Si substituting for W in amorphous W$_{36}$Si$_{14}$N$_{50}$, site average | r2SCAN meta-GGA (remark: a learned potential made the glass) | Bader charge of Si 2.00 e | Bader volume of Si 8.1 Å³ | magnetic moment of Si 0.0 μB | distance from Si to its nearest atom 1.76 Å
clean MgO(100), Si atom (in H9NSi3; bonded to 4 H and N, and to O of the surface) of reacted trisilylamine (rearranged), adsorption density 0.71 nm⁻² | r2SCAN on r2SCAN+rVV10 geometries (remark: other products may be lower) | Bader charge of Si (ground state) 2.83 e | Bader charge of Si (with the core hole, counting its charge) 2.10 e | adsorbate's gain of Bader electrons with the core hole (which overstates the charge transfer) 0.29
zirconium nitride in Fm$\bar{3}$m, diffusion of interstitial silicon | r2SCAN meta-GGA | Bader charge of Si (in the lowest state) -0.62 e | magnetic moment of Si (in the lowest state) 0.0 μB | relaxation volume (in the lowest state) 22.5 Å³ | shortest Si-N distance (in the lowest state) 1.72 Å
Si(100)-(2×1), with one Cl on each dimer atom, surface Si atom (bonded to Cl and 2 Si, and to O of the adsorbate; 1.9 Å below the adsorbate-free surface's top heavy atom) beside reacted butanal (inserted into a surface Si-Si bond), coverage 0.85 per nm² | r2SCAN on r2SCAN+rVV10 geometries (remark: other products may be lower) | Bader charge of Si (ground state) 1.49 e | Bader charge of Si (with the core hole, counting its charge) 0.64 e
Ir(111) (clean surface), Si atom (in C4H13NSi2; bonded to N and 2 C, and to Ir of the surface; one of 2 alike) of reacted SiMe3(NHSiMe3) (split into C4H13NSi2 (on Ir) and 2 × CH3 (on Ir)), adsorption density 0.98 nm⁻² | r2SCAN on r2SCAN+rVV10 geometries (remark: other products may be lower) | Bader charge of Si (ground state) 2.62 e | Bader charge of Si (with the core hole, counting its charge) 1.68 e | adsorbate's gain of Bader electrons with the core hole (which overstates the charge transfer) 1.24
Si$_{0.5}$Ge$_{0.5}$(100)-(2×1) slab whose dimer atoms each carry one H, surface Si atom (bonded to H and 2 Ge, and to F of the adsorbate; 0.1 Å above the adsorbate-free surface's top heavy atom) beside reacted XeF2 (split into Xe (with no bond to the surface), F (on Si) and F (on Ge)), adsorption density 0.82 nm⁻² | r2SCAN on r2SCAN+rVV10 geometries (remark: one random arrangement of the alloy; other products may be lower) | Bader charge of Si (ground state) 1.67 e | Bader charge of Si (with the core hole, counting its charge) 0.93 e
bare α-Al$_{2}$O$_{3}$ (0001) substrate, Si atom (in C2H7OSi; bonded to O and 2 C, and to O of the surface) of reacted SiMe3(OH) (split into C2H7OSi (on Al and O) and CH3 (on Al)), adsorption density 0.73 nm⁻² | r2SCAN on r2SCAN+rVV10 geometries (remark: other products may be lower) | Bader charge of Si (ground state) 2.96 e | Bader charge of Si (with the core hole, counting its charge) 2.41 e | adsorbate's gain of Bader electrons with the core hole (which overstates the charge transfer) 0.28
SiO$_{2}$ (amorphous, dried, strained and exposed Si, free OH: 1.4/nm²), surface Si atom (bonded to 4 O, and to N of the adsorbate; 1.5 Å below the adsorbate-free surface's top heavy atom) beside intact adsorbed BuNH2, adsorption density 0.69 nm⁻² | r2SCAN on r2SCAN+rVV10 geometries (remark: one small patch, and a learned potential made the glass; the surface is metastable, as it has a lower form) | Bader charge of Si (ground state) 3.21 e | Bader charge of Si (with the core hole, counting its charge) 3.29 e
zircon-type hafnium silicate, vacancy on the silicon sublattice (V$_{\mathrm{Si}}$), charge -4, atom: Si with 6 O at 1.80 Å, part of the defect | r2SCAN meta-GGA | Bader charge of Si (ground state) 3.23 e | change in the Bader charge of Si (from the perfect crystal) 0.04 e
β-Si3N4(0001) with 6.0 NH2 and 6.0 NH per nm², Si atom (bonded to 2 Cl, and to N of the surface) of intact adsorbed SiCl2, coverage 0.67 per nm² | r2SCAN on r2SCAN+rVV10 geometries (remark: at best metastable, as a reacted form is lower) | Bader charge of Si (ground state) 1.52 e | Bader charge of Si (with the core hole, counting its charge) 1.42 e | adsorbate's gain of Bader electrons with the core hole (which overstates the charge transfer) 0.37
Mo(110) (clean surface), Si atom (bonded to N and 3 C) of intact adsorbed SiMe3(NMe2), adsorption density 0.89 nm⁻² | r2SCAN on r2SCAN+rVV10 geometries (remark: at best metastable, as a reacted form is lower; the hole is probably overscreened in this small cell) | Bader charge of Si (with the core hole, counting its charge) 2.03 e | adsorbate's gain of Bader electrons with the core hole (which overstates the charge transfer) 0.43
4H-silicon carbide, hydrogen interstitial (H$_{\mathrm{i}}$), 4H polytype, charge +1, atom: Si with 4 C at 1.86 to 1.96 Å, 3.0 Å from the defect | r2SCAN meta-GGA | Bader charge of Si (ground state) 2.74 e | change in the Bader charge of Si (from the perfect crystal) 0.00 e
uncovered (111) face of CoSi$_{2}$ with a terminal silicon–cobalt–silicon trilayer, surface Si atom (bonded to 3 Co and 3 Si, and to F of the adsorbate; 0.1 Å below the adsorbate-free surface's top heavy atom; one of 2 alike) beside reacted SF4 (split into FS (on Co and Si) and 3 × F (on Si)), adsorption density 0.91 nm⁻² | r2SCAN on r2SCAN+rVV10 geometries (remark: other products may be lower) | Bader charge of Si (ground state) 1.16 e | Bader charge of Si (with the core hole, counting its charge) 0.38 e | range of the initial-state Si 2p3/2 shifts over the like atoms (highest less lowest) 0.06 eV
gaseous dibromosilane (SiH2Br2), Si atom (bonded to 2 H and 2 Br), free molecule | r2SCAN on r2SCAN+rVV10 geometries | Bader charge of Si (ground state) 2.62 e | Bader charge of Si (with the core hole, counting its charge) 1.55 e
clean C54-TiSi$_{2}$(001), surface Si atom (bonded to Si and 3 Ti, and to C of the adsorbate; 0.1 Å above the adsorbate-free surface's top heavy atom) beside intact adsorbed W(CO)6, adsorption density 0.64 nm⁻² | r2SCAN on r2SCAN+rVV10 geometries (remark: the thin slab distorts; the surface is metastable, as it has a lower form; at best metastable, as a reacted form is lower) | Bader charge of Si (ground state) 0.27 e | Bader charge of Si (with the core hole, counting its charge) -0.43 e
clean AlN(10$\bar{1}$0), Si atom (bonded to 4 F) of intact adsorbed SiF4, adsorption density 1.08 nm⁻² | r2SCAN on r2SCAN+rVV10 geometries (remark: at best metastable, as a reacted form is lower; less sure, as electrons probably drifted into a level that the hole pulls down) | Bader charge of Si (with the core hole, counting its charge) 3.54 e | adsorbate's gain of Bader electrons with the core hole (which overstates the charge transfer) 0.34
Ru(0001) (clean surface), Si atom (bonded to 3 H and N) of intact adsorbed SiH3(NiPr2), adsorption density 0.99 nm⁻² | r2SCAN on r2SCAN+rVV10 geometries (remark: at best metastable, as a reacted form is lower; the hole is probably overscreened in this small cell; a charge-transfer final state, so the main line may lie higher) | Bader charge of Si (with the core hole, counting its charge) 2.04 e | adsorbate's gain of Bader electrons with the core hole (which overstates the charge transfer) 0.43
bare NiSi(010), in the setting Pnma, whose b is the shortest axis, Si atom (bonded to 4 H, and to 2 Ni of the surface) of intact adsorbed SiH4, coverage 0.89 per nm² | r2SCAN on r2SCAN+rVV10 geometries (remark: the thin slab distorts; the surface is metastable, as it has a lower form; at best metastable, as a reacted form is lower) | Bader charge of Si (ground state) 2.25 e | Bader charge of Si (with the core hole, counting its charge) 1.09 e | adsorbate's gain of Bader electrons with the core hole (which overstates the charge transfer) 0.88
W(110) (clean surface), Si atom (in F3Si; bonded to 3 F, and to W of the surface) of reacted SiF4 (split into F3Si (on W) and F (on W)), adsorption density 0.88 nm⁻² | r2SCAN on r2SCAN+rVV10 geometries (remark: other products may be lower) | Bader charge of Si (ground state) 2.00 e | Bader charge of Si (with the core hole, counting its charge) 1.86 e | adsorbate's gain of Bader electrons with the core hole (which overstates the charge transfer) 0.92
Cu(111) (clean surface), Si atom (bonded to O and 3 C) of intact adsorbed SiMe3(OMe), adsorption density 1.14 nm⁻² | r2SCAN on r2SCAN+rVV10 geometries (remark: the hole is probably overscreened in this small cell) | Bader charge of Si (with the core hole, counting its charge) 2.20 e | adsorbate's gain of Bader electrons with the core hole (which overstates the charge transfer) 0.31
sinoite (disilicon dinitride oxide), oxygen antisite on the nitrogen site (O$_{\mathrm{N}}$), q = -1 | r2SCAN meta-GGA (remark: the vacancy's electrons may be shared out unevenly) | Bader charge of Si (one atom 3.4 Å from the defect's centre) 3.11 e | Bader charge of N (one atom 3.4 Å from the defect's centre) -2.31 e | Bader charge of Si (one atom 4.0 Å from the defect's centre) 3.12 e
Si atom dissolved interstitially in amorphous TaN, initial guess: largest voids, structure relaxed, mean across sites | r2SCAN meta-GGA (remark: a learned potential made the glass) | Bader charge of Si (at rest) 0.47 e | Bader volume of Si (at rest) 13.2 Å³ | magnetic moment of Si (at rest) 0.0 μB | distance from Si to its nearest atom (at rest) 1.98 Å
zircon (ZrSiO$_{4}$), vacancy on the silicon sublattice (V$_{\mathrm{Si}}$), charge -4, atom: Si with 4 O at 1.62 to 1.63 Å, 3.6 Å from the defect | r2SCAN meta-GGA | Bader charge of Si (ground state) 3.19 e | change in the Bader charge of Si (from the perfect crystal) 0.00 e
amorphous InGaZnO4 with 6.9 OH per nm², Si atom (in Cl5Si2; bonded to 3 Cl and Si) of reacted Si2Cl6 (split into Cl5Si2 (on O) and Cl (on Ga)), coverage 0.86 per nm² | r2SCAN on r2SCAN+rVV10 geometries (remark: one small patch, and a learned potential made the glass; the surface is metastable, as it has a lower form; other products may be lower) | Bader charge of Si (ground state) 2.10 e | Bader charge of Si (with the core hole, counting its charge) 1.39 e | adsorbate's gain of Bader electrons with the core hole (which overstates the charge transfer) 0.15